Computed values

We ran ωB97X-D3(BJ) on the transition state of the gas-phase protolysis Pt(MeCp)(CH3)3 + CH3CH(CH3)OH → Pt(CH3CH(CH3)O)(MeCp)(CH3)2 + CH4 (singlet path) and found that its modulus of the imaginary frequency ω‡ is 1367 1/cm and its Hirshfeld group charge Q of the atoms originating from the first reactant is 0.16 e. We ran ωB97X-D3(BJ) on the transition state of the gas-phase reaction MoO2Br2 + Si(OH)2(OSiH3)2 → MoO2(OSi(OH)(OSiH3)2)Br + HBr (singlet path; second reactant: a molecular model of a geminal silanol; surface modeled: silica) (remark: another of the model's groups binds in the highest saddle, which may lie too low) and found that its modulus of the imaginary frequency ω‡ is 625 1/cm, its additional inter-reactant Mo–H bond distance is 2.54 angstrom, its Mayer bond order for the additional inter-reactant Mo-H bond is 0.12 and its Hirshfeld group charge Q of the atoms originating from the first reactant is 0.04 e. When the transition state of the gas-phase oxygen transfer Co(CO)3 + N2O → CoO(CO)3 + N2 (quartet path) is calculated with ωB97X-D3(BJ), the modulus of the imaginary frequency ω‡ is 212 1/cm, the Co–N bond length for the shorter additional bond between the two reactants is 2.13 angstrom, the Co-N Mayer bond index for the shorter of the additional bonds between the reactant fragments is 0.37, the r(Co-N) for the longer additional inter-reactant bond is 2.27 angstrom, the Co–N Mayer bond order (longer extra bond linking the reactants) is 0.33 and the Hirshfeld group charge Q of the atoms originating from the first reactant is 0.48 e. When the transition state of the gas-phase abstraction Al(C2H5)3 + CH3 → Al(C2H4)(C2H5)2 + CH4 (doublet path) is calculated with ωB97X-D3(BJ), the modulus of the imaginary frequency ω‡ is 1659 1/cm, the additional inter-reactant Al–C bond distance is 2.84 angstrom, the Mayer bond order for the additional inter-reactant Al-C bond is 0.18, the Hirshfeld group charge Q of the atoms originating from the first reactant is -0.02 e and the net spin population on the first reactant fragment is 0.51. When the transition state (TS) of CH$_{3}$CH$_{2}$SH(g) + Si(OH)(OSiH$_{3}$)$_{3}$(g) → H$_{2}$O(g) + Si(OSiH$_{3}$)$_{3}$(SCH$_{2}$CH$_{3}$)(g) (singlet path; second reactant: a molecular model of a lone silanol; surface modeled: silica) is calculated with ωB97X-D3(BJ), the modulus of the imaginary frequency ω‡ is 693 1/cm and the Hirshfeld group charge Q of the atoms originating from the first reactant is 0.06 e. We ran ωB97X-D3(BJ) on the transition state (TS) of CH$_{3}$CH$_{2}$OH(g) + Si(OH)(OSiH$_{3}$)$_{3}$(g) → H$_{2}$O(g) + Si(OSiH$_{3}$)$_{3}$(OCH$_{2}$CH$_{3}$)(g) (singlet path; second reactant: a molecular model of a lone silanol; surface modeled: silica) and found that its modulus of the imaginary frequency ω‡ is 938 1/cm and its Hirshfeld group charge Q of the atoms originating from the first reactant is 0.21 e. When the transition state of the gas-phase reaction CoCp(CO) + Si(NH2)(OSiH3)3 → CoH(NHSi(OSiH3)3)Cp(CO) (triplet path; second reactant: a molecular model of an amino group on oxide; surface modeled: silicon oxynitride) is calculated with ωB97X-D3(BJ), the modulus of the imaginary frequency ω‡ is 833 1/cm, the Hirshfeld group charge Q of the atoms originating from the first reactant is 0.18 e and the net spin population on the first reactant fragment is 1.99. When the transition state of the gas-phase reaction CoCp(CO) + SiH3OH → CoH(OSiH3)Cp(CO) (triplet path; second reactant: a molecular model of a lone silanol, in its smallest model; surface modeled: silica) is calculated with ωB97X-D3(BJ), the modulus of the imaginary frequency ω‡ is 938 1/cm, the Hirshfeld group charge Q of the atoms originating from the first reactant is 0.26 e and the net spin population on the first reactant fragment is 2.02. When the transition state of the gas-phase reaction Ru(dmbd)(CO)2 + Si(NH2)4 → RuH(NHSi(NH2)3)(dmbd)(CO)2 (singlet path; second reactant: a molecular model of an amino group; surface modeled: silicon nitride; dmbd: 2,3-dimethylbutadiene) is calculated with ωB97X-D3(BJ), the modulus of the imaginary frequency ω‡ is 1022 1/cm and the Hirshfeld group charge Q of the atoms originating from the first reactant is 0.21 e. When the transition state of the gas-phase abstraction HfCl4 + H → HfCl3 + HCl (doublet path) is calculated with ωB97X-D3(BJ), the modulus of the imaginary frequency ω‡ is 429 1/cm, the additional inter-reactant Hf–H bond distance is 2.48 angstrom, the Mayer bond order for the additional inter-reactant Hf-H bond is 0.16, the Hirshfeld group charge Q of the atoms originating from the first reactant is -0.12 e and the net spin population on the first reactant fragment is 0.93. We ran ωB97X-D3(BJ) on the SiHCl$_{3}$ + SiH$_{3}$N(CH$_{3}$)$_{2}$ → SiHCl$_{2}$N(CH$_{3}$)$_{2}$ + SiH$_{3}$Cl ligand-exchange transition state in the gas phase (along the singlet reaction coordinate) and found that its modulus of the imaginary frequency ω‡ is 228 1/cm and its Hirshfeld group charge Q of the atoms originating from the first reactant is -0.14 e. We ran ωB97X-D3(BJ) on the activated complex through which NH$_{3}$ oxidatively adds to Ru(C$_{6}$H$_{6}$) in the gas phase to yield RuH(C$_{6}$H$_{6}$)(NH$_{2}$) (along the singlet reaction coordinate) and found that its modulus of the imaginary frequency ω‡ is 1199 1/cm and its Hirshfeld group charge Q of the atoms originating from the first reactant is 0.08 e. When the transition state of the gas-phase protolysis Ga(CH3)3 + N2H4 → Ga(NH2NH)(CH3)2 + CH4 (singlet path) is calculated with ωB97X-D3(BJ), the modulus of the imaginary frequency ω‡ is 1550 1/cm, the additional inter-reactant Ga–H bond distance is 1.86 angstrom, the Mayer bond order for the additional inter-reactant Ga-H bond is 0.15 and the Hirshfeld group charge Q of the atoms originating from the first reactant is 0.01 e. We ran ωB97X-D3(BJ) on the transition state of the gas-phase protolysis Rh(CH2CHCH2)3 + (CH3)3CNH2 → Rh((CH3)3CNH)(CH2CHCH2)2 + CH3CHCH2 (singlet path) and found that its modulus of the imaginary frequency ω‡ is 1111 1/cm and its Hirshfeld group charge Q of the atoms originating from the first reactant is 0.07 e. We ran ωB97X-D3(BJ) on the activated complex through which SiH$_{4}$ oxidatively adds to Pt(CH$_{3}$)$_{2}$(CO)$_{2}$ in the gas phase to yield PtH(SiH$_{3}$)(CH$_{3}$)$_{2}$(CO)$_{2}$ (along the singlet reaction coordinate) and found that its modulus of the imaginary frequency ω‡ is 235 1/cm and its Hirshfeld group charge Q of the atoms originating from the first reactant is 0.08 e. When the saddle point for the gas-phase TaF$_{5}$ + SiHCl$_{3}$ → Ta(SiCl$_{3}$)F$_{4}$ + HF silylation reaction (along the singlet reaction coordinate) is calculated with ωB97X-D3(BJ), the modulus of the imaginary frequency ω‡ is 306 1/cm, the additional inter-reactant Ta–Cl bond distance is 2.72 angstrom, the Mayer bond order for the additional inter-reactant Ta-Cl bond is 0.33 and the Hirshfeld group charge Q of the atoms originating from the first reactant is -0.13 e. We ran ωB97X-D3(BJ) on the transition state of the gas-phase ligand exchange Nb((CH3)3CN)(N(CH3)2)3 + BH3 → NbH((CH3)3CN)(N(CH3)2)2 + BH2N(CH3)2 (reaction step 2 of 2 on the singlet potential energy surface) and found that its modulus of the imaginary frequency ω‡ is 112 1/cm, its additional inter-reactant Nb–B bond distance is 3.05 angstrom, its Mayer bond order for the additional inter-reactant Nb-B bond is 0.16 and its Hirshfeld group charge Q of the atoms originating from the first reactant is 0.24 e. When the NbI$_{5}$ + SiH$_{2}$Cl$_{2}$ → NbClI$_{4}$ + SiH$_{2}$ClI ligand-exchange transition state in the gas phase (along the singlet reaction coordinate) is calculated with ωB97X-D3(BJ), the modulus of the imaginary frequency ω‡ is 130 1/cm and the Hirshfeld group charge Q of the atoms originating from the first reactant is 0.11 e. We ran ωB97X-D3(BJ) on the transition state of the gas-phase silylation Ru(acac)2(CO)2 + Si2H6 → Ru(SiH3)(acac)(CO)2 + SiH3OC(CH3)(CHC(CH3)(O)) (singlet path; acac: acetylacetonate) and found that its modulus of the imaginary frequency ω‡ is 49 1/cm, its additional inter-reactant Ru–Si bond distance is 2.47 angstrom, its Mayer bond order for the additional inter-reactant Ru-Si bond is 0.65 and its Hirshfeld group charge Q of the atoms originating from the first reactant is 0.06 e. When the transition state of the gas-phase ligand exchange WH2Cp2 + AlH3 → WH3Cp + AlH2Cp (reaction step 1 of 2 on the singlet potential energy surface) is calculated with ωB97X-D3(BJ), the modulus of the imaginary frequency ω‡ is 580 1/cm, the additional inter-reactant W–Al bond distance is 3.07 angstrom, the Mayer bond order for the additional inter-reactant W-Al bond is 0.22 and the Hirshfeld group charge Q of the atoms originating from the first reactant is 0.32 e. When the transition state of the gas-phase protolysis NbF5 + HCOOH → Nb(HCOO)F4 + HF (singlet path) is calculated with ωB97X-D3(BJ), the modulus of the imaginary frequency ω‡ is 175 1/cm and the Hirshfeld group charge Q of the atoms originating from the first reactant is 0.05 e. When the transition state for the gas-phase abstraction reaction SiHCl$_{3}$ + CF$_{3}$ → SiCl$_{3}$ + CHF$_{3}$ (via the spin-doublet route) is calculated with ωB97X-D3(BJ), the modulus of the imaginary frequency ω‡ is 1145 1/cm, the Hirshfeld group charge Q of the atoms originating from the first reactant is 0.00 e and the net spin population on the first reactant fragment is 0.37. We ran ωB97X-D3(BJ) on the transition state of the gas-phase protolysis ScCp3 + HCOOH → Sc(HCOO)Cp2 + CpH (singlet path) and found that its modulus of the imaginary frequency ω‡ is 1226 1/cm and its Hirshfeld group charge Q of the atoms originating from the first reactant is 0.01 e. We ran ωB97X-D3(BJ) on the transition state of the gas-phase oxygen transfer WOCl4 + CO → WCl4 + CO2 (along the singlet reaction coordinate) and found that its modulus of the imaginary frequency ω‡ is 523 1/cm, its additional inter-reactant W–C bond distance is 2.04 angstrom, its Mayer bond order for the additional inter-reactant W-C bond is 0.83 and its Hirshfeld group charge Q of the atoms originating from the first reactant is -0.03 e.